Neutral v_Ge (site 3 of 6) in ordered Ge₀.₇₅Si₀.₂₅ [#160] (Ge-rich case, periodic cell with 72 atoms) was studied in HSE06 (remark: doubtful: it includes the strain energy of another functional's geometry), where its defect formation energy equals 3.42 eV. Within LDA, neutral Ga_Sn (site 2 of 2) in Pd₉GaSn₂ [#107] (supercell of 24 atoms) is found to have an electronic density of states near the Fermi level (within about 0.4 eV) of 0.380 states/eV per atom.